* ordered Cd$_{0.25}$Hg$_{0.75}$S$_{0.625}$Se$_{0.375}$ in P3m1, no. 156: PET-OMat-S+D3(BJ) (machine-learned potential) formation energy -0.29 eV per atom
* MoNiAg$_{2}$Al$_{6}$ in Amm2, no. 38: HSE06 hybrid DFT volume 15.0 Å³ per atom